First-principles data

Task: estimate the r²SCAN+rVV10 result for a shorted capacitor of tetragonal (P4mm) PbTiO3 (001) between RuO2-ended SrRuO3(001) electrodes (17 cation planes thick, ending in PbO, cubic perovskite SrRuO3 strained to fit the film, abrupt single-domain model, with Ca in place of all the outermost cations at its top interface, polarized toward the top interface, at the interface that the polarization points toward) (remark: not checked against measurements).
Answer: O(film)–Ru(electrode) contacts per unit interface area 6.6 per nm², d$_{min}$(O_film–Ru_electrode) 2.03 Å, avg. contact length, film O to electrode Ru 2.03 Å, Ca(film)–O(electrode) contacts per unit interface area 26.6 per nm², d$_{min}$(Ca_film–O_electrode) 2.47 Å and avg. contact length, film Ca to electrode O 2.47 Å